{"compound": "CdMgS4Zn2", "space_group": "I-42m, no. 121", "method": "G₀W₀@r2SCAN (with r2SCAN's spin-orbit coupling added)", "theoretical least direct gap by G0W0 with spin-orbit coupling [eV]": 3.70, "theoretical excess of the least direct gap over the band gap by G0W0 with spin-orbit coupling [eV]": 0.00}
{"compound": "Ag2AlGaSe4", "space_group": "I-4, no. 82", "method": "G₀W₀@r2SCAN (with r2SCAN's spin-orbit coupling added)", "theoretical least direct gap by G0W0 with spin-orbit coupling [eV]": 2.00, "theoretical excess of the least direct gap over the band gap by G0W0 with spin-orbit coupling [eV]": 0.00}
{"compound": "ordered GeTe0.5S0.5", "space_group": "P21/m, no. 11", "method": "G₀W₀@r2SCAN (with r2SCAN's spin-orbit coupling added)", "theoretical least direct gap by G0W0 with spin-orbit coupling [eV]": 1.14, "theoretical excess of the least direct gap over the band gap by G0W0 with spin-orbit coupling [eV]": 0.21}
{"compound": "O3Sn2Sr", "space_group": "Pcca, no. 54", "method": "G₀W₀@r2SCAN (with r2SCAN's spin-orbit coupling added)", "theoretical least direct gap by G0W0 with spin-orbit coupling [eV]": 3.91, "theoretical excess of the least direct gap over the band gap by G0W0 with spin-orbit coupling [eV]": 0.17}
{"compound": "MgN2Zr", "space_group": "I41/amd, no. 141", "method": "G₀W₀@r2SCAN (with r2SCAN's spin-orbit coupling added)", "theoretical least direct gap by G0W0 with spin-orbit coupling [eV]": 1.64, "theoretical excess of the least direct gap over the band gap by G0W0 with spin-orbit coupling [eV]": 0.00}
{"compound": "magnesium indium telluride (MgIn2Te4)", "space_group": "I-4, no. 82", "method": "G₀W₀@r2SCAN (with r2SCAN's spin-orbit coupling added)", "theoretical least direct gap by G0W0 with spin-orbit coupling [eV]": 2.10, "theoretical excess of the least direct gap over the band gap by G0W0 with spin-orbit coupling [eV]": 0.00}
{"compound": "Ca3In2O6", "space_group": "Pmc21, no. 26", "method": "G₀W₀@r2SCAN (with r2SCAN's spin-orbit coupling added)", "theoretical least direct gap by G0W0 with spin-orbit coupling [eV]": 4.39, "theoretical excess of the least direct gap over the band gap by G0W0 with spin-orbit coupling [eV]": 0.02}
{"compound": "RbSbSe2", "space_group": "P-1, no. 2", "method": "G₀W₀@r2SCAN (with r2SCAN's spin-orbit coupling added)", "theoretical least direct gap by G0W0 with spin-orbit coupling [eV]": 2.73, "theoretical excess of the least direct gap over the band gap by G0W0 with spin-orbit coupling [eV]": 0.03}
{"compound": "LiTa3O8", "space_group": "P21/c", "method": "G₀W₀@r2SCAN (with r2SCAN's spin-orbit coupling added)", "theoretical least direct gap by G0W0 with spin-orbit coupling [eV]": 5.69, "theoretical excess of the least direct gap over the band gap by G0W0 with spin-orbit coupling [eV]": 0.08}
{"compound": "HgK2SnTe4", "space_group": "I-42m, no. 121", "method": "G₀W₀@r2SCAN (with r2SCAN's spin-orbit coupling added)", "theoretical least direct gap by G0W0 with spin-orbit coupling [eV]": 1.56, "theoretical excess of the least direct gap over the band gap by G0W0 with spin-orbit coupling [eV]": 0.29}
{"compound": "Ca2HfO4", "space_group": "Pbam, no. 55", "method": "G₀W₀@r2SCAN (with r2SCAN's spin-orbit coupling added)", "theoretical least direct gap by G0W0 with spin-orbit coupling [eV]": 6.27, "theoretical excess of the least direct gap over the band gap by G0W0 with spin-orbit coupling [eV]": 0.00}
{"compound": "Ga4O8Sn", "space_group": "C2/m, no. 12", "method": "G₀W₀@r2SCAN (with r2SCAN's spin-orbit coupling added)", "theoretical least direct gap by G0W0 with spin-orbit coupling [eV]": 4.78, "theoretical excess of the least direct gap over the band gap by G0W0 with spin-orbit coupling [eV]": 0.06}
{"compound": "SSnTe", "space_group": "P21/c, no. 14", "method": "G₀W₀@r2SCAN (with r2SCAN's spin-orbit coupling added)", "theoretical least direct gap by G0W0 with spin-orbit coupling [eV]": 1.85, "theoretical excess of the least direct gap over the band gap by G0W0 with spin-orbit coupling [eV]": 0.00}
{"compound": "PbSe4Tl2Zr", "space_group": "C2/c, no. 15", "method": "G₀W₀@r2SCAN (with r2SCAN's spin-orbit coupling added)", "theoretical least direct gap by G0W0 with spin-orbit coupling [eV]": 1.90, "theoretical excess of the least direct gap over the band gap by G0W0 with spin-orbit coupling [eV]": 0.75}
{"compound": "ordered Mg0.75Zn0.25S", "space_group": "P3m1, no. 156", "method": "G₀W₀@r2SCAN (with r2SCAN's spin-orbit coupling added)", "theoretical least direct gap by G0W0 with spin-orbit coupling [eV]": 4.51, "theoretical excess of the least direct gap over the band gap by G0W0 with spin-orbit coupling [eV]": 0.00}
{"compound": "SrP3", "space_group": "C2/m", "method": "G₀W₀@r2SCAN (with r2SCAN's spin-orbit coupling added)", "theoretical least direct gap by G0W0 with spin-orbit coupling [eV]": 1.70, "theoretical excess of the least direct gap over the band gap by G0W0 with spin-orbit coupling [eV]": 0.36}
{"compound": "Mg2SSe2Zn", "space_group": "Cmc21, no. 36", "method": "G₀W₀@r2SCAN (with r2SCAN's spin-orbit coupling added)", "theoretical least direct gap by G0W0 with spin-orbit coupling [eV]": 4.19, "theoretical excess of the least direct gap over the band gap by G0W0 with spin-orbit coupling [eV]": 0.00}
{"compound": "ordered CdTe0.2Se0.8", "space_group": "R3m, no. 160", "method": "G₀W₀@r2SCAN (with r2SCAN's spin-orbit coupling added)", "theoretical least direct gap by G0W0 with spin-orbit coupling [eV]": 0.81, "theoretical excess of the least direct gap over the band gap by G0W0 with spin-orbit coupling [eV]": 0.00}
{"compound": "BiOS", "space_group": "I4/mmm, no. 139", "method": "G₀W₀@r2SCAN (with r2SCAN's spin-orbit coupling added)", "theoretical least direct gap by G0W0 with spin-orbit coupling [eV]": 1.59, "theoretical excess of the least direct gap over the band gap by G0W0 with spin-orbit coupling [eV]": 0.57}
{"compound": "HfO6Pb2Ti", "space_group": "I4mm, no. 107", "method": "G₀W₀@r2SCAN (with r2SCAN's spin-orbit coupling added)", "theoretical least direct gap by G0W0 with spin-orbit coupling [eV]": 3.58, "theoretical excess of the least direct gap over the band gap by G0W0 with spin-orbit coupling [eV]": 0.25}
{"compound": "Al2InN3", "space_group": "Cmc21, no. 36", "method": "G₀W₀@r2SCAN (with r2SCAN's spin-orbit coupling added)", "theoretical least direct gap by G0W0 with spin-orbit coupling [eV]": 3.91, "theoretical excess of the least direct gap over the band gap by G0W0 with spin-orbit coupling [eV]": 0.00}
{"compound": "indium monosulfide (InS)", "space_group": "I4/mmm, no. 139", "method": "G₀W₀@r2SCAN (with r2SCAN's spin-orbit coupling added)", "theoretical least direct gap by G0W0 with spin-orbit coupling [eV]": 1.66, "theoretical excess of the least direct gap over the band gap by G0W0 with spin-orbit coupling [eV]": 0.95}
{"compound": "CaTi2O5", "space_group": "Pmmn", "method": "G₀W₀@r2SCAN", "theoretical least direct gap by G0W0 with spin-orbit coupling [eV]": 5.56, "theoretical excess of the least direct gap over the band gap by G0W0 with spin-orbit coupling [eV]": 0.01}
{"compound": "NaOCN", "space_group": "R3m", "method": "G₀W₀@r2SCAN", "theoretical least direct gap by G0W0 with spin-orbit coupling [eV]": 8.48, "theoretical excess of the least direct gap over the band gap by G0W0 with spin-orbit coupling [eV]": 0.20}